First-principles data

crystal & system & theory & remark & result \\
\hline
Al(N(CH3)2)(EtCp) adsorbed on Al-terminated NiAl(100) & - & rev-vdW-DF2 & an adsorbate's ring lies on the surface, and has nearly left its metal & shortest bond from adsorbate Al to surface Al 2.54 Å; shortest bond from adsorbate C to surface Al 2.02 Å; shortest bond from adsorbate N to surface Al 2.02 Å; longest C-C bond length within the adsorbate 1.57 Å; Al-C bond length within the adsorbate 1.97 Å; Al-N bond length within the adsorbate 1.97 Å \\
Al(N(CH₃)₂)2Cl adsorbed at the Al termination of D0₂₃ ZrAl₃(110) & - & rev-vdW-DF2 & - & shortest bond from adsorbate Al to surface Al 2.82 Å; shortest bond from adsorbate Al to surface Zr 2.96 Å; shortest bond from adsorbate N to surface Al 2.02 Å; longest Al-N bond length within the adsorbate 2.02 Å; longest C-N bond length within the adsorbate 1.49 Å; Al-Cl bond length within the adsorbate 2.20 Å \\
AlH(CH3) adsorbed on Al-terminated Al3Ti(110) precovered with 3.6 CH3CH(CH3)O per nm² & 1.4 nm² cell & rev-vdW-DF2 & the layer rearranges into a higher form than its reference, and a lower one may exist & shortest bond from adsorbate Al to surface Al 2.66 Å; shortest bond from adsorbate Al to surface Ti 2.83 Å; shortest bond from adsorbate H to surface Al 1.74 Å; Al-C bond length within the adsorbate 1.99 Å; longest C-H bond length within the adsorbate 1.11 Å; Al-H bond length within the adsorbate 1.82 Å \\
Al(N(CH3)2)3 adsorbed on Al-terminated RuAl(100) precovered with 2.5 (Cp) per nm² & slab cell with a surface area of 1.61 nm² & rev-vdW-DF2 & - & shortest bond from adsorbate Al to surface Al 2.64 Å; shortest bond from adsorbate Al to surface Ru 2.68 Å; shortest bond from adsorbate N to surface Al 1.99 Å; longest Al-N bond length within the adsorbate 1.99 Å; longest C-N bond length within the adsorbate 1.48 Å \\